First-principles data

Within r2SCAN+rVV10, C32H16Cl2GeN8 (P-1) is found to have an enthalpy of formation of -0.01 eV/atom.
tetragonal Nb2Pd9Bi (P4/mmm, #123) was studied in r2SCAN, where its enthalpy of formation equals -0.32 eV/atom.
Within r2SCAN, rhombohedral Y3Ir7Zn2 (R-3m, #166) is found to have an enthalpy of formation of -0.72 eV/atom.
Within r2SCAN+U, LiCo2P3O10 (P21/m) is found to have an enthalpy of formation of -2.27 eV/atom.
Within r2SCAN, Mg2Ir2Ge (Immm) is found to have an enthalpy of formation of -0.47 eV/atom.
orthorhombic ordered KBa0.5Ca0.5Sb (Pmc2_1, #26) was studied in r2SCAN+rVV10, where its enthalpy of formation equals -1.01 eV/atom.
orthorhombic CuPdSnS4 (Imma, #74) was studied in r2SCAN, where its enthalpy of formation equals -0.42 eV/atom.
Within r2SCAN, orthorhombic Rb2PtClF3 (Amm2, #38) is found to have an enthalpy of formation of -2.14 eV/atom.
Within r2SCAN, YSnS (P4/nmm) is found to have an enthalpy of formation of -1.48 eV/atom.
Within r2SCAN+U, monoclinic KCo2F6 (C2/m, #12) is found to have an enthalpy of formation of -2.43 eV/atom.
Ti4AlN2 (Cmcm) was studied in r2SCAN, where its enthalpy of formation equals -1.29 eV/atom.
Within r2SCAN, orthorhombic BaPtGe (Pnma, #62) is found to have an enthalpy of formation of -0.91 eV/atom.
Sr4SbAs2 (I-42d) was studied in r2SCAN+rVV10, where its enthalpy of formation equals -1.27 eV/atom.
Within r2SCAN, cubic PbF2 (Fm-3m, #225) is found to have an enthalpy of formation of -2.56 eV/atom. Experiment gives PbF2 (Fm-3m) a formation enthalpy of -2.336 eV/atom (β, 298 K).
ReB2-type RuB2 was studied in r2SCAN, where its enthalpy of formation equals -0.30 eV/atom.
Within r2SCAN, Mn2Ru5 (C2/c) is found to have an enthalpy of formation of -0.01 eV/atom.
Within r2SCAN, monoclinic AgZnGaAl2 (P2_1/m, #11) is found to have an enthalpy of formation of 0.07 eV/atom.
trigonal ScInWO6 (P-31c, #163) was studied in r2SCAN, where its enthalpy of formation equals -2.60 eV/atom.
Within r2SCAN, Mn3B4 (Immm) is found to have an enthalpy of formation of -0.39 eV/atom. Measurements on it find a formation enthalpy of -236.4 kJ/mol (orthorhombic, 298 K).
monoclinic Rb2CeAc2O6 (C2/m, #12) was studied in r2SCAN, where its enthalpy of formation equals -2.97 eV/atom.
monoclinic BiAsO3 (P2_1/m, #11) was studied in r2SCAN+rVV10, where its enthalpy of formation equals -1.30 eV/atom.
Sc4Co7Si6 (Im-3m) was studied in r2SCAN, where its enthalpy of formation equals -0.67 eV/atom.
Within r2SCAN, hexagonal FrHg3F9 (P6/mmm, #191) is found to have an enthalpy of formation of -1.62 eV/atom.
TiNbCr4 (F-43m) was studied in r2SCAN, where its enthalpy of formation equals 0.09 eV/atom.